Calculated properties

With r2SCAN+rVV10, we obtain for the originally bare (010) face of alpha-MoO3 with 1.5 oxygen atoms removed per square nanometer and 2 F put in place of each (A = 1.29 nm² per surface cell) (remark: from a provisional projection; the slab may be too thin) a mean F-Mo ICOHP (added F bonded to 1 Mo) of -5.64 eV and a mean F-Mo bond order ICOBI (added F bonded to 1 Mo) of 0.71.
With r2SCAN+rVV10, we obtain for Mo(110) + 1.2 F/nm² (adsorbed on the bare surface) (A = 0.84 nm² per surface cell) (remark: from a provisional projection) a mean F-Mo ICOHP (added F bonded to 3 Mo) of -1.84 eV and a mean F-Mo bond order ICOBI (added F bonded to 3 Mo) of 0.20.